Computed values

ZnCuScMg (space group F-43m, cubic) was studied in DFT-PBEsol, where its density of states within about 0.2 eV of the Fermi level equals 0.529 states/eV per atom, its mean Fermi velocity equals 5.310 10⁵ m/s, its shear modulus (Hill average) equals 45.40 GPa, its Young's modulus (Hill average) equals 114.9 GPa, its elastic constant C11 equals 114.2 GPa and its elastic constant C12 equals 65.04 GPa. the (110) ordered CoGa0.5Al0.5 surface (space group Fm-3m, cubic) (4.0-Å-thick slab) was studied in DFT-PBEsol, where its density of states within about 0.2 eV of the Fermi level equals 1.478 states/eV per atom, its spin polarisation near the Fermi level equals -61.02 % and its largest spin moment on one atom equals 0.701 μB. Within DFT-r2SCAN, Ni2ZrLaGe2 (space group P-3m1, trigonal) is found to have a density of states within about 0.2 eV of the Fermi level of 0.516 states/eV per atom. Within DFT (LDA), the (11-20) GaNiPdBa surface (space group R3m, rhombohedral) (6.4-Å-thick slab) is found to have a density of states within about 0.2 eV of the Fermi level of 0.553 states/eV per atom. the (100) Mo4W2Nb surface (space group Fmmm, orthorhombic) (7.9-Å-thick slab) was studied in vdW-DF-cx, where its density of states within about 0.2 eV of the Fermi level equals 0.908 states/eV per atom. Within DFT-HSE06, the (010) PdHfSb surface (space group Pnma, orthorhombic) (10.9-Å-thick slab) is found to have a density of states within about 0.2 eV of the Fermi level of 0.408 states/eV per atom. Within LDA (VWN), a (001)-oriented film of SnZr3 (ca. 10 Å thick, outermost tin exchanged for lead) is found to have a density of states within about 0.2 eV of the Fermi level of 1.248 states/eV per atom. The (110) surface of CrB-type YGe (space group Cmcm) (11.8 Å film) was studied in DFT-PBEsol, where its density of states within about 0.2 eV of the Fermi level equals 0.681 states/eV per atom. TaHf2S5Te (space group Cm, monoclinic) was studied in MS-PBEl, where its density of states within about 0.2 eV of the Fermi level equals 0.324 states/eV per atom. LuCoH3 (space group Cmcm) was studied in DFT-PBEsol, where its density of states within about 0.2 eV of the Fermi level equals 0.224 states/eV per atom, its shear modulus (Hill average) equals 72.36 GPa, its Young's modulus (Hill average) equals 182.2 GPa, its Poisson's ratio (Hill average) equals 0.259, its longitudinal speed of sound in a polycrystal equals 4.834 km/s and its transverse speed of sound in a polycrystal equals 2.756 km/s. ordered HfSb0.25As0.5P0.25 (space group P-6m2, hexagonal) was studied in DFT-HSE06, where its density of states within about 0.2 eV of the Fermi level equals 0.195 states/eV per atom. Within DFT-r2SCAN, the (010) Nb2HfP surface (space group Cmcm, orthorhombic) (14.7-Å-thick slab) is found to have a density of states within about 0.2 eV of the Fermi level of 0.621 states/eV per atom. the (100) In3Rh2La2 surface (space group C2/m, monoclinic) (4.7-Å-thick slab) was studied in DFT-r2SCAN, where its density of states within about 0.2 eV of the Fermi level equals 0.742 states/eV per atom. the (010) Ga3Co2La3 surface (space group C2/m, monoclinic) (4.4-Å-thick slab) was studied in DFT-HSE06, where its density of states within about 0.2 eV of the Fermi level equals 0.535 states/eV per atom. AuPtCa2 (space group P4/mmm, tetragonal) was studied in DFT-HSE06 (remark: doubtful), where its density of states within about 0.2 eV of the Fermi level equals 0.314 states/eV per atom. the (100) ScSrP surface (space group P4/nmm, tetragonal) (4.2-Å-thick slab) was studied in DFT-PBEsol, where its density of states within about 0.2 eV of the Fermi level equals 1.084 states/eV per atom. Within DFT-HSE06, the (100) NbTi2CN2 surface (space group I4mm, tetragonal) (4.6-Å-thick slab) (remark: doubtful) is found to have a density of states within about 0.2 eV of the Fermi level of 0.336 states/eV per atom. the (110) NiZrHf2 surface (space group P4/mmm, tetragonal) (6.7-Å-thick slab) was studied in DFT (LDA), where its density of states within about 0.2 eV of the Fermi level equals 1.335 states/eV per atom. MnZrGe (space group I4/mmm, tetragonal) was studied in DFT-HSE06, where its density of states within about 0.2 eV of the Fermi level equals 0.332 states/eV per atom, its spin polarisation near the Fermi level equals -25.41 % and its largest spin moment on one atom equals 4.117 μB. the (110) Ni5Pt3 surface (space group P4/mmm, tetragonal) (3.8-Å-thick slab) was studied in DFT-PBEsol (remark: doubtful), where its density of states within about 0.2 eV of the Fermi level equals 1.643 states/eV per atom. A 2D sheet of Bi2AuF12 (space group P-1, triclinic) (thickness 1 layer) was studied in optB88-vdW, where its density of states within about 0.2 eV of the Fermi level equals 0.329 states/eV per atom. Within DFT-PBEsol, InPd2Ce2 (space group P4/mbm, tetragonal) is found to have a density of states within about 0.2 eV of the Fermi level of 2.353 states/eV per atom and a largest spin moment on one atom of 0.238 μB. Within DFT-HSE06, a (100) film of Fe3Pt (about 7 Å thick, with Mn for the outermost Fe) is found to have a density of states within about 0.2 eV of the Fermi level of 0.290 states/eV per atom, a spin polarisation near the Fermi level of -5.24 % and a largest spin moment on one atom of 4.279 μB. A (100)-oriented film of Ni3Pt4W2 (thickness ≈ 8 Å, indices referred to the ordered cell, Cu substituted for the outermost Ni) was studied in DFT-r2SCAN, where its density of states within about 0.2 eV of the Fermi level equals 0.701 states/eV per atom. Ti3Te (space group Pm-3m) was studied in mBEEF, where its density of states within about 0.2 eV of the Fermi level equals 1.274 states/eV per atom. Within DFT-HSE06, the (001) surface of HfTiGe (space group I4/mmm) (7.4 Å film) is found to have a density of states within about 0.2 eV of the Fermi level of 0.644 states/eV per atom. Within DFT-PBEsol, Ir2ZrCa (space group P4/mmm, tetragonal) is found to have a density of states within about 0.2 eV of the Fermi level of 0.321 states/eV per atom and a mean Fermi velocity of 7.360 10⁵ m/s. Within DFT-PBEsol, the (110) Ni2LaGeSb surface (space group P4/nmm, tetragonal) (4.3-Å-thick slab) is found to have a density of states within about 0.2 eV of the Fermi level of 0.776 states/eV per atom. The (10-11) surface of hcp Ni (space group P63/mmc) (3.7 Å film) was studied in DFT-r2SCAN, where its density of states within about 0.2 eV of the Fermi level equals 1.328 states/eV per atom, its spin polarisation near the Fermi level equals -79.75 % and its largest spin moment on one atom equals 0.962 μB. ordered ZrS0.5SeTe0.5 (space group Cm, monoclinic) was studied in rVV10, where its density of states within about 0.2 eV of the Fermi level equals 0.106 states/eV per atom. Within DFT-PBEsol, the (110) CrW surface (space group Pm-3m, cubic) (8.5-Å-thick slab) is found to have a density of states within about 0.2 eV of the Fermi level of 1.024 states/eV per atom. Within GAM, Sc4SiTe3 (space group I4/mmm, tetragonal) is found to have a density of states within about 0.2 eV of the Fermi level of 0.476 states/eV per atom.